Simulation summary

Compound  Symmetry  Method  Result  measured
GaP(110) [F-43m] deposited on Si(110) [Fd-3m], fit 2  -  r2SCAN+rVV10 with HSE06 band edges  VBO (film relative to the substrate) -0.419 eV; CBO (film relative to the substrate) 0.678 eV  the interface of GaP with Si: conduction band offset 0.1 eV (in size, film, (111) face, MBE-grown Si/GaP(111) heterojunction, C-V profiling); the interface of Si with GaP: valence band offset 0.8 eV (in size, (110) face, amorphous or crystalline Si on GaP(110), photoemission)
trigonal Sr3ZnNb2O9  P-3m1  DFT-r2SCAN  rigidity modulus 67 GPa; elastic modulus (E) 175 GPa  -